DFT results

* Ti-Ru-Co-Cu compound Ti3RuCoCu (I4/mmm), -0.75% (001) biaxial strain: GGA-PBEsol density of states within about 0.4 eV of the Fermi energy 0.936 states/eV per atom, spin polarization near the Fermi level 8.80 %, max. atomic spin moment ms 0.501 μB, E(ε) − E(0) 1.085 meV atom⁻¹, average in-plane stress (tensile positive) -1.595 GPa
* titanium molybdenum tin sulfide (TiMoSn2S8) (P2/m): LDA density of states within about 0.4 eV of the Fermi energy 0.414 states/eV per atom